Simulation summary

Formula, Functional, Remark, Electronic reaction energy [eV], Reaction free energy with each gas at 1 bar (200 °C) [eV], Reaction free energy with each gas at 1 bar (300 °C) [eV], Reaction free energy with each gas at 1 bar (400 °C) [eV]
reaction Mo((CH3)3CN)2Cl2(g) + 3/5 N2O(g) → Mo(s) + 8/5 CH3C(CH3)NH(g) + 8/5 CH3CN(g) + 3/10 O2(g) + 2 HCl(g), rev-vdW-DF2, "this method missed its lab check, putting depositions too far uphill", 3.94, 0.58, -0.04, -0.65
reaction 4 Al(CH3)3(g) + 1/2 [ScI3]2(g) → Al3Sc(s) + AlI3(g) + 6 C2H6(g), rev-vdW-DF2, "this method missed its lab check, putting depositions too far uphill", -3.43, -3.11, -3.13, -3.12